At the RPBE level, interstitial O at the asymmetric 35.4° grain boundary (1 -4 1)/(-11 -4 5) (Σ27) in bcc W (site ranked 12 of 88 from the most stable by a learned potential, 0.78 solute atoms per nm²) (remark: not checked against measurements) shows a segregation energy from its most stable site in bulk W (negative if bound) of -2.31 eV.